r2SCAN+rVV10 predicts that neutral Ti on the Ir site (TiIr) in ScTiIrNi [No. 216] (relative to the pure elements, supercell of 32 atoms) has a defect formation enthalpy ΔH$_{f}$ of 2.5 eV.
r²SCAN gives Sb substituting for P in V5P3 [P63/mcm] (1 in 12) an electronic density of states near the Fermi level (within about 0.4 eV) of 0.843 states/eV per atom.
PBEsol predicts that the (110) surface of Fr3IrF6 [Fm-3m] (13.6 Å film) (remark: doubtful: the cells may differ in a second way, such as a distortion that only some of them made, so their differences needn't come from the stated change) has a surface energy γ of 0.2 J/m2.
r²SCAN gives an In dopant on a Sn site (InSn) (next to 3 S and 3 Se) in Hf$_{2}$Sn$_{2}$S$_{5}$Se$_{3}$ [No. 156] (1/6 substitution) (remark: doubtful: it includes the strain energy of another functional's geometry) a substitutional energy of 0.3 eV.
r2SCAN+rVV10 predicts that BaIrP (0 0 1) [No. 64] (thickness t = 11.5 Å) has an electronic density of states near the Fermi level (within about 0.2 eV) of 0.832 states/eV per atom.
HSE06 predicts that SrPd$_{2}$P$_{4}$ [No. 139] has a theoretical band-gap energy of 0.0 eV.
r2SCAN+D3(BJ) gives an In dopant on a Si site (InSi) (next to 1 Ge, 4 Si and 5 W) in W$_{3}$GeSi$_{5}$ [No. 42] (1/15 substitution) (remark: doubtful: it includes the strain energy of another functional's geometry) a substitutional energy of 2.3 eV.
r²SCAN gives a (110) film of Rh5CoAl4 (about 8 Å thick, with Ga for the outermost Al) a WF of 4.8 eV.
PET-OMat-S (machine-learned potential) predicts that neutral Sn on the Pd site (SnPd) in Pt$_{6}$PdSn [No. 123] (relative to the pure elements, supercell of 32 atoms) has a defect formation enthalpy ΔH$_{f}$ of -1.4 eV.
rMS-RPBEl predicts that neutral Hf on the Ni site (HfNi) (site 3 of 3) in YHf$_{2}$Ni$_{9}$ [No. 12] (36-site supercell) has an electronic density of states near the Fermi level (within about 0.4 eV) of 0.817 states/eV per atom.
HSE06 gives K$_{2}$HgTe$_{2}$ (0 1 0) [No. 12] (thickness t = 14.1 Å) an average nearest-neighbor distance of 2.989 Å, a geometric slab thickness excluding atomic radii of 10.87 Å and a separation of the closest pair of atoms of 2.610 Å.
TPSS predicts that SrCaScAgTe$_{4}$ [No. 10] has a formation energy per atom of -1.2 eV per atom.
PBEsol predicts that Pd$_{6}$Ge$_{2}$Sb (10-10) [No. 189] (thickness t = 12.3 Å) has an electronic density of states near the Fermi level (within about 0.2 eV) of 0.284 states/eV per atom.
r²SCAN gives HfZrTiNi4As4 [Pm] (remark: doubtful: the average over energy may be far from the value at the Fermi level itself, and can even change the other way) an electronic density of states near the Fermi level (within about 0.4 eV) of 0.371 states/eV per atom.
r2SCAN+D3(BJ) gives a nanosheet of GaSF [No. 156] (4 ML) a cleavage energy E$_{cl}$ of 1.1 J/m2.
LDA gives a neutral Ge-on-Cd antisite in Cu2CdGeSe4 [Pc] (32-atom cell, from the pure elements) (remark: doubtful: it includes the strain energy of another functional's geometry) a defect formation enthalpy ΔH$_{f}$ of 1.4 eV.